Y₂FeIr₄Si₃ (#115) / r²SCAN / 4d-projected local density of states at the Fermi level per eV per yttrium atom: 0.64 / 3d-projected local density of states at the Fermi level per eV per iron atom: 0.43 / 5d-projected local density of states at the Fermi level per eV per iridium atom: 0.26 / 3p-projected local density of states at the Fermi level per eV per silicon atom: 0.33
Ca₃Mg₇Al₂ (#166) / r²SCAN / mean atoms-in-molecules (AIM) basin volume for Ca: 17.7 Å3 / mean atoms-in-molecules (AIM) basin volume for Mg: 21.6 Å3 / mean atoms-in-molecules (AIM) basin volume for Al: 52.7 Å3
Hf2Ru3Ga2 (C2/m) / r²SCAN / 4p-projected electron count per Ga site in the occupied bands: 2.2 / occupied Ga 4p band centre relative to EF: -3.52 eV
C6H16Cl4CoN2 (C2/c) / r2SCAN+rVV10 / E_f: -0.42 eV per atom
ZnGa₄ (#69) / r²SCAN / 3d-projected electron count per Zn site in the occupied bands: 10 / occupied Zn 3d band centre relative to EF: -7.79 eV / 4s-projected electron count per Ga site in the occupied bands: 1.2 / occupied Ga 4s band centre relative to EF: -5.46 eV / 4p-projected electron count per Ga site in the occupied bands: 1.9 / occupied Ga 4p band centre relative to EF: -4.41 eV
Li₄Au₂InAl (#115) / r²SCAN / ε2^inter(0.5 eV): 35 / ε2^inter(0.75 eV): 39 / ε2^inter(1 eV): 25 / ε2^inter(1.25 eV): 11 / ε2^inter(1.5 eV): 6.1 / ε2^inter(2 eV): 2.5
Ta5Nb5Rh2 (C2/m) / r²SCAN / real dielectric function ε1(633 nm): -11 / dielectric loss factor ε″ at 633 nm wavelength: 27
BaAgBSe3 (C2/m) / r2SCAN+rVV10 / average electron effective mass: 0.54 m₀